Simulation summary

Na2LiScCl6 (sodium lithium scandium chloride) [R3], Cd on the Na site (site 2 of 2), sublattice concentration 1/6 by TASK → net spin moment of the cell 1 μB, largest spin moment on one atom 0.413 μB
gadolinium pyrogermanate [P1], Ga on the Ge site (site 4 of 4), sublattice concentration 1/8 by PBEsol → net spin moment of the cell 55 μB, largest spin moment on one atom 6.883 μB